Calculated properties

Crystal, Space group, Case, Functional, Result, experiment
FeB-type HfSi, -, "[010], [100] shear strain component = +3.38%", GGA-PBEsol, lowest ω_opt(Γ) (< 0 if imaginary) 108.0 1/cm, -
WMo3C4, #25, -, MACE-MPA-0 (machine-learned potential), heat of formation -0.09 eV per atom, -
SnO2, #1, -, HSE, calculated band gap Eg 4.08 eV, SnO2 (P42/mnm): band gap = 3.5 eV (n-type electrode)
MgGeP2, #115, "uniaxial [100] strain of -1.5%, laterally clamped", PET-OMat-S (machine-learned potential), lowest ω_opt(Γ) (< 0 if imaginary) 98.79 1/cm, -